First-principles data

Compound; Space group; Case; Theory; Remark; Substitution energy [eV]
NbW2; Fd-3m; Hf substituting for Nb, 1 in 8; PBEsol; -; -1.0
W2Ir9Pd; P4/mmm; Ni-for-Pd substitution (NiPd), 1 in every 4 substituted; PBEsol; -; -0.1
Cd5Hg3Se4Te4; Pm; As substituting for Te (site 1 of 4), 1 in 8; PBEsol; -; 1.4
CuSnSb; F-43m; Cd substituting for Cu, 1 in 8; SCAN+rVV10; doubtful: it includes the strain energy of another functional's geometry; 0.6
Hf3Ti3C2N4; P3m1; Nb-for-Hf substitution (NbHf) (site 2 of 3), 1 in every 12 substituted; PET-OMat-S (machine-learned potential); -; 1.5
In5Ga3Te4Se4; P3m1; As-for-Se substitution (AsSe) (site 2 of 4), 1 in every 12 substituted; PET-OMat-S (machine-learned potential); doubtful: it includes the strain energy of another functional's geometry; 1.1
MgH4O2I2; C2/m; Se-for-I substitution (SeI), 1 in every 6 substituted; MACE-MPA-0 (machine-learned potential); -; 1.0
CaNb2Ru3; P4/mmm; W-for-Nb substitution (WNb), 1 in every 8 substituted; HSE06; -; 1.6
Pd2B; Pnnm; C-for-B substitution (CB), 1 in every 8 substituted; vdW-DF2; -; 1.7
Na2InRhO4; P2/m; Pb-for-Na substitution (PbNa) (site 1 of 2), 1 in every 8 substituted; PBEsol; -; 3.1
In3GaPAs3; P1; Ge-for-As substitution (GeAs) (next to 4 In), 1 in every 12 substituted; PBEsol; -; 1.2
Sr3Rh2Zn; R-3c; La-for-Sr substitution (LaSr), 1 in every 12 substituted; PBEsol; -; -0.8
Cu2ZnSnSe4; I-42m; Sb substituting for Se, 1 in 16; WC; doubtful: it includes the strain energy of another functional's geometry; 1.3
GeS2; I-42d; Be-for-Ge substitution (BeGe), 1 in every 10 substituted; HSE06; doubtful: it includes the strain energy of another functional's geometry; 1.6
orthorhombic perovskite YGaO3; -; Se-for-O substitution (SeO) (4-fold site), 1 in every 24 substituted; BEEF-vdW; doubtful: it includes the strain energy of another functional's geometry; 5.7
Ge6STe5; P1; P-for-Te substitution (PTe) (site 4 of 5), 1 in every 10 substituted; r2SCAN; -; 0.7